DFT results

Q: What does PET-OMat-S (machine-learned potential) give for NbMoCo6 [P-6m2]?
A: The elastic stiffness constant C44 is 101.9 GPa, the ν (Hill average) is 0.282, the aggregate compressional wave velocity VP is 6.254 km s⁻¹, the polycrystalline transverse sound velocity is 3.444 km s⁻¹ and the elastic Debye temperature θD is 502.6 K.

Q: What does PET-OMat-S (machine-learned potential) give for Zr2Hf3N5 [R-3m]?
A: The elastic stiffness constant C44 is 163.5 GPa, the ν (Hill average) is 0.270, the aggregate compressional wave velocity VP is 6.194 km s⁻¹, the polycrystalline transverse sound velocity is 3.476 km s⁻¹ and the elastic Debye temperature θD is 505.2 K.

Q: What does SevenNet-l3i5 (machine-learned potential) give for hexagonal ZrCo₆Ge₃Si₃ [No. 187]?
A: The elastic stiffness constant C44 is 63.09 GPa.

Task: estimate the MACE-MPA-0+D3(BJ) (machine-learned potential) result for rhombohedral ordered AlP₀.₅As₀.₅ [No. 160].
Answer: elastic stiffness constant C44 34.00 GPa, ν (Hill average) 0.325, empirically estimated Vickers hardness 5.760 GPa, aggregate compressional wave velocity VP 6.877 km s⁻¹, polycrystalline transverse sound velocity 3.503 km s⁻¹ and elastic Debye temperature θD 421.3 K

Task: estimate the MACE-MPA-0 (machine-learned potential) result for tetragonal YTiO₂S [No. 123].
Answer: elastic stiffness constant C44 24.46 GPa, ν (Hill average) 0.334, aggregate compressional wave velocity VP 6.566 km s⁻¹, polycrystalline transverse sound velocity 3.281 km s⁻¹ and elastic Debye temperature θD 447.9 K

Task: estimate the PET-MAD-S 1.6 (machine-learned potential) result for Nb2CSi [R-3m].
Answer: elastic stiffness constant C44 100.7 GPa, ν (Hill average) 0.315, aggregate compressional wave velocity VP 6.795 km s⁻¹, polycrystalline transverse sound velocity 3.532 km s⁻¹ and elastic Debye temperature θD 487.6 K

Task: estimate the SevenNet-l3i5 (machine-learned potential) result for tetragonal CuCo₂Ni [No. 139].
Answer: elastic stiffness constant C44 122.6 GPa, ν (Hill average) 0.344, aggregate compressional wave velocity VP 6.260 km s⁻¹, polycrystalline transverse sound velocity 3.051 km s⁻¹ and elastic Debye temperature θD 457.4 K

Q: What does SevenNet-0 (machine-learned potential) give for trigonal Na₃ClI₂ [No. 164]?
A: The elastic stiffness constant C44 is 9.84 GPa.